| formula | space group | case | theory | elastic Debye temperature [K] |
|---|---|---|---|---|
| Rb2K2ZnCdPbSn | Cm | 1 + 1 superlattice | PET-MAD-S 1.6 (machine-learned potential) | 129.3 |
| Cd2ScLaCs2S6 | C2/m, No. 12 | 1/1 superlattice | PET-OMat-S (machine-learned potential) | 199.7 |
| Ca2PN3 | Cmc2_1, No. 36 | - | SevenNet-0 (machine-learned potential) | 565.0 |
| Al2InNAsP | Pm, No. 6 | 1/1 superlattice | PET-MAD-S 1.6 (machine-learned potential) | 409.3 |